compound	symmetry	theory	remark	result
orthorhombic Ga3MnRh4	Pmmm, no. 47	DFT (r2SCAN)	-	site moments (Mn) 3.97 μB
triclinic C34H24N6O10Zn2	P-1, no. 2	r²SCAN+rVV10	-	bulk over shear modulus 3.39; longitudinal sound speed 3.75 km/s; transverse sound speed 1.72 km/s; mean sound speed 1.94 km/s; Debye temperature 270 K; minimum lattice thermal conductivity 0.87 W/(m K)
tetragonal CuNbPdRh	I-4m2, no. 119	DFT (r2SCAN)	-	nearest neighbours (Nb–Pd) 2.71 Å; nearest neighbours (Nb–Rh) 2.71 Å; nearest neighbours (Rh–Cu) 2.71 Å
monoclinic O2Rb2S2U	C2/m, no. 12	r²SCAN+rVV10	-	shear modulus 14.8 GPa; Young's modulus 38.5 GPa; Poisson ratio 0.30; density 4.90 g/cm³; hydrostatic bulk modulus 31.7 GPa; universal anisotropy index 1.2
tetragonal NbO4Sr2	I4/mmm, no. 139	DFT (r2SCAN)	-	elastic constant (C11) 283 GPa; elastic constant (C12) 59.0 GPa; elastic constant (C13) 88.8 GPa; elastic constant (C33) 233 GPa; elastic constant (C44) 60.0 GPa; elastic constant (C66) 47.7 GPa
tetragonal CuPt9Ta2	P4/mmm, no. 123	DFT (r2SCAN)	-	mean Bader basin volume (Ta) 11.6 Å³; mean Bader basin volume (Pt) 16.6 Å³; mean Bader basin volume (Cu) 10.6 Å³
tetragonal AsBa2Ge3Pt4	P-4m2, no. 115	DFT (r2SCAN)	-	electrons per atom (filled shells, Ge 4p) 2.9; band centre from the Fermi level (filled shells, Ge 4p) -3.51 eV; electrons per atom (filled shells, As 4s) 1.7; band centre from the Fermi level (filled shells, As 4s) -11.42 eV; electrons per atom (filled shells, As 4p) 3.7; band centre from the Fermi level (filled shells, As 4p) -3.88 eV
monoclinic Au2CsF7	C2/c, no. 15	DFT (r2SCAN)	-	nearest neighbours (Au–F) 1.90 Å; nearest neighbours (Cs–F) 3.06 Å
tetragonal IrPdRh4	P4/mmm, no. 123	DFT (r2SCAN)	metallic, and in good metals electrons carry most of the heat	bulk over shear modulus 1.94; longitudinal sound speed 5.76 km/s; transverse sound speed 3.19 km/s; mean sound speed 3.55 km/s; Debye temperature 439 K; minimum lattice thermal conductivity 1.2 W/(m K)
orthorhombic Fe2RbTe3	Cmcm, no. 63	r²SCAN+rVV10	-	net magnetic moment 0.00 μB per atom
orthorhombic Bi3K3Na2Sn	Ibca, no. 73	r²SCAN+rVV10	-	electron mass (along c) 0.083 m_e; electron mass (along a) 0.087 m_e; electron mass (along b) 0.16 m_e
monoclinic Li2PuTe4Y	P2/m, no. 10	r²SCAN+rVV10	-	energy above hull 5 meV/atom; cohesive energy 4.09 eV/atom; density 6.12 g/cm³; formation energy with spin-orbit coupling -1.407 eV/atom
orthorhombic H4K3Pd2	Cmcm, no. 63	DFT (r2SCAN)	-	interband ε2 (0.5 eV) 1.1; interband ε2 (0.75 eV) 0.46; interband ε2 (1 eV) 0.38; interband ε2 (1.25 eV) 0.45; interband ε2 (1.5 eV) 0.44; interband ε2 (2 eV) 1.1
LaNi2SnSb	P4/nmm	DFT (r2SCAN)	-	mean Bader charge (La) 1.53 e; mean Bader charge (Ni) -0.51 e; mean Bader charge (Sn) -0.28 e; mean Bader charge (Sb) -0.22 e
rhombohedral CdCl8Li3Tl3	R-3m, no. 166	r²SCAN+rVV10	-	computed band gap 2.41 eV
orthorhombic Al2BaPd5	Immm, no. 71	DFT (r2SCAN)	-	field gradient Vzz (Ba) 8.79 ×10²¹ V/m²; field gradient's asymmetry (Ba) 0.07; quadrupole coupling size (Ba) 50.2 MHz; highest NQR line (Ba) 25.1 MHz; field gradient Vzz (Al) -1.43 ×10²¹ V/m²; field gradient's asymmetry (Al) 0.60
LaScAl6	P-6m2	DFT (r2SCAN)	-	field gradient Vzz (La) 2.81 ×10²¹ V/m²; field gradient's asymmetry (La) 0.00; quadrupole coupling size (La) 14.0 MHz; highest NQR line (La) 3.00 MHz; field gradient Vzz (Sc) 0.47 ×10²¹ V/m²; field gradient's asymmetry (Sc) 0.00
Ca2SeS	P4/mmm	DFT (r2SCAN)	-	formation energy -2.38 eV per atom
Yb2Zn(SO4)2(TeO3)2	P-1	DFT (r2SCAN)	-	volume 14.3 Å³ per atom
C10H22Cl4Cu2N2	P21/c	r²SCAN+rVV10	-	mean electron effective mass 1.70 electron masses
orthorhombic In2PtSc3	Cmmm, no. 65	DFT (r2SCAN)	-	plasma frequency 2.86 eV; rms Fermi velocity 3.17 ×10⁵ m/s; resistivity times mean free path 20.9 ×10⁻¹⁶ Ω m²; lowest plasma frequency 2.42 eV; highest plasma frequency 3.24 eV; resistivity times mean free path along best axis 18.3 ×10⁻¹⁶ Ω m²
RbNdS2	R-3m	r²SCAN+rVV10	-	mean Bader basin volume (Rb) 27.8 Å³; mean Bader basin volume (Nd) 19.4 Å³; mean Bader basin volume (S) 34.5 Å³
Cs2PaO4	I4/mmm	DFT (r2SCAN)	-	nearest neighbours (Pa–O) 2.00 Å; nearest neighbours (Cs–O) 3.13 Å
C11H12FIN4O3	P1	r²SCAN+rVV10	-	gap slope with pressure -124 meV/GPa; computed gap slope with log volume 1.54 eV; computed least direct gap slope with log volume 1.38 eV; hydrostatic bulk modulus 12.4 GPa